Calculated properties

PET-OMat-S (machine-learned potential) gives SrMg2Zn2 in I4/mmm an elastic constant C44 of 24.25 GPa and a Poisson's ratio (Hill average) of 0.330.

GFN1-xTB (tight binding) gives Pb3MgSe4 in R-3m an elastic constant C44 of 50.67 GPa, a Poisson's ratio (Hill average) of 0.329, a longitudinal speed of sound in a polycrystal of 3.880 km/s, a transverse speed of sound in a polycrystal of 1.957 km/s and an elastic Debye temperature of 225.0 K.

PET-OMat-S (machine-learned potential) gives tetragonal WPt<sub>4</sub>Ag<sub>3</sub> in I4/mmm an elastic constant C44 of 68.30 GPa, a Poisson's ratio (Hill average) of 0.344, a longitudinal speed of sound in a polycrystal of 3.899 km/s, a transverse speed of sound in a polycrystal of 1.899 km/s and an elastic Debye temperature of 250.5 K.

PET-OMat-S (machine-learned potential) predicts that hexagonal Hf<sub>4</sub>InGaN<sub>2</sub> in P-6m2 has an elastic constant C44 of 96.91 GPa, a Poisson's ratio (Hill average) of 0.256, a longitudinal speed of sound in a polycrystal of 4.702 km/s, a transverse speed of sound in a polycrystal of 2.694 km/s and an elastic Debye temperature of 351.7 K.

PET-OMat-S (machine-learned potential) gives TiFe2Ga5 in I4/mmm an elastic constant C44 of 55.47 GPa, a Poisson's ratio (Hill average) of 0.314, a longitudinal speed of sound in a polycrystal of 4.745 km/s, a transverse speed of sound in a polycrystal of 2.471 km/s and an elastic Debye temperature of 338.4 K.

PET-OMat-S (machine-learned potential) gives GdCoGe3 in I4mm an elastic constant C44 of 34.08 GPa, a Poisson's ratio (Hill average) of 0.318, a longitudinal speed of sound in a polycrystal of 4.328 km/s, a transverse speed of sound in a polycrystal of 2.237 km/s and an elastic Debye temperature of 283.9 K.

LDA predicts that tetragonal MnFe<sub>2</sub>Cd in P4/mmm (remark: doubtful) has an elastic constant C44 of 120.0 GPa, a magnetocrystalline anisotropy (positive for an easy axis) of -0.026 meV/atom, a magnetocrystalline anisotropy per volume (positive for an easy axis) of -0.334 MJ/m³, an orbital moment of the most magnetic element of 0.011 μB and a Poisson's ratio (Hill average) of 0.307.

MACE-MPA-0 (machine-learned potential) gives tetragonal In<sub>4</sub>GeS<sub>3</sub> in I4/mmm an elastic constant C44 of 20.43 GPa, a Poisson's ratio (Hill average) of 0.316, a longitudinal speed of sound in a polycrystal of 4.149 km/s, a transverse speed of sound in a polycrystal of 2.151 km/s and an elastic Debye temperature of 253.3 K.